Simulation summary

| Formula | Space group | Functional | Bulk modulus [GPa] |
|---|---|---|---|
| Ga$_2$Al$_{10}$As$_7$PSb$_4$ | Cm | PET-MAD-S 1.6 (machine-learned potential) | 62 |